DFT results

Cu2BrCl (Cm) by DFT (PBE) → mixing enthalpy with respect to P63mc CuCl and P63mc CuBr 3.000 meV atom⁻¹